First-principles data

Within DFT (PBEsol), the band of the Hf-O stretch of OH bonded to Hf (mixed with the bend of OH bonded to Hf; the 2nd highest in wavenumber of 3 such; one mode per cell) at the reacting site before the step Hf-O-H* + ZnEt2 → Hf-O-ZnEt* + C2H6 (earlier: HfCl4 binds at O-H and loses Cl as HCl, then H2O replaces the grafted group's Cl with OH, releasing HCl (three times)) on α-cristobalite SiO$_{2}$(101) surface with 4.9 single silanol groups per nm² (slab model with a cell area of 1.6 nm²) is found to have a mean length of the stretching bonds of 1.993 Å.